DFT results

Formula  Space group  Functional  Result
SrMgF4 (strontium magnesium tetrafluoride)  P2_1/c, monoclinic  r²SCAN shifted to the HSE06 gap  refractive index at long wavelengths 1.43; electronic permittivity 2.06; refractive index at 589 nm 1.44; birefringence at long wavelengths 0.013; birefringence at 589 nm 0.014; Abbe number 110
Na3Cr3SiSe8  R-3m  r²SCAN shifted to the HSE06 gap  refractive index at long wavelengths 2.80; electronic permittivity 7.82; refractive index at 589 nm 3.43; birefringence at long wavelengths 0.395; birefringence at 589 nm 0.804; onset of direct absorption at 1 per μm 1.52 eV
Ra3RhO6  C2/m  r²SCAN shifted to the HSE06 gap  refractive index at long wavelengths 2.57; electronic permittivity 6.61; refractive index at 589 nm 3.61; birefringence at long wavelengths 0.103; birefringence at 589 nm 0.637; onset of direct absorption at 1 per μm 1.69 eV
Br3KSr  R-3, rhombohedral  r²SCAN+rVV10 shifted to the HSE06 gap  refractive index at long wavelengths 1.65; electronic permittivity 2.71; refractive index at 589 nm 1.67; birefringence at long wavelengths 0.007; birefringence at 589 nm 0.008; Abbe number 37
CaCl6CrK  P-31c, trigonal  r²SCAN+U+rVV10 shifted to the HSE06 gap  refractive index at long wavelengths 1.70; electronic permittivity 2.90; refractive index at 589 nm 1.73; birefringence at long wavelengths 0.018; birefringence at 589 nm 0.020; Abbe number 30
Bi5O12Ru2  C2/m, monoclinic  r²SCAN shifted to the HSE06 gap  refractive index at long wavelengths 2.88; electronic permittivity 8.29; refractive index at 589 nm 3.74; birefringence at long wavelengths 0.333; birefringence at 589 nm 1.592; onset of direct absorption at 1 per μm 1.74 eV
AsBaLaO  Pmc2_1, orthorhombic  r²SCAN+rVV10 shifted to the HSE06 gap  refractive index at long wavelengths 2.75; electronic permittivity 7.55; refractive index at 589 nm 3.23; birefringence at long wavelengths 0.280; birefringence at 589 nm 0.635; onset of direct absorption at 1 per μm 1.11 eV
CuH3Mg  Ama2, orthorhombic  r²SCAN shifted to the HSE06 gap  refractive index at long wavelengths 2.25; electronic permittivity 5.08; refractive index at 589 nm 2.39; birefringence at long wavelengths 0.171; birefringence at 589 nm 0.225; onset of direct absorption at 1 per μm 3.52 eV